Calculated properties

With HSE, we obtain for Mn on Si's site in 4H-SiC in P63mc (4H polytype, charge +1, spin 1, on the hexagonal site of Si, about C3v symmetry, nucleus: C with 4 Si at 1.87 to 1.90 Å, 3.61 Å from the atom with the most spin, mean of 3 alike) (remark: may be spin-contaminated) a ¹³C Fermi contact term a of 0.62 MHz, a ¹³C anisotropic hyperfine parameter b (A∥ = a + 2b) of 0.56 MHz and a Voronoi atomic spin population ρ of 0.000 electrons.